compound, symmetry, method, formation energy from the elements [eV/atom]
zinc tin nitride, "Pmc2_1, no. 26", r2SCAN, -0.09
Zn2Ti3O8, "P2_1, no. 4", r2SCAN, -2.66
LaYGa2O6, "Pmn2_1, no. 31", r²SCAN+rVV10, -3.04
CrOs2Rh2, "R-3m, no. 166", r2SCAN, -0.03
LaCo2As3, P-1, r²SCAN+rVV10, -0.69
BaIn2BiSb, "Pnma, no. 62", r²SCAN+rVV10, -0.62
CuO2, Pbca, r²SCAN+U, -0.42
IrV2O6, P-31m, r²SCAN+U, -1.93
Mg2ZrAu, "P3, no. 143", r2SCAN, -0.38
Zn3CoTe5, "P3, no. 143", r²SCAN+rVV10, -0.37
Cu2AsF, Cmcm, r²SCAN+rVV10, -0.48
InTi4N5, "R-3m, no. 166", r2SCAN, -1.49
MoSbO4, Pna21, r²SCAN+U, -1.78
PtSi2As4, P2/m, r²SCAN+rVV10, -0.29
BaBiVO5, "P1, no. 1", r²SCAN+rVV10, -2.53
La4NiSb5, P-4m2, r²SCAN+rVV10, -1.19